| Formula | Space group | Theory | Plasma frequency ωp [eV] | r.m.s. Fermi speed [×10⁵ m/s] | ρ0 × λ [×10⁻¹⁶ Ω m²] | Minimum plasma energy ħω_p [eV] | Drude plasma energy (maximum over directions) [eV] | Product of bulk resistivity and mean free path (ρ0λ) along the optimal axis [×10⁻¹⁶ Ω m²] |
|---|---|---|---|---|---|---|---|---|
| Ca2Pt4InAl3 | P-4m2 | DFT (r2SCAN) | 4.85 | 6.48 | 14.3 | 3.66 | 5.35 | 11.5 |
| orthorhombic Nb₃Ni₄Ge₄ (niobium nickel germanide) | Immm | DFT (r2SCAN) | 2.71 | 2.16 | 16.0 | 2.42 | 3.04 | 12.3 |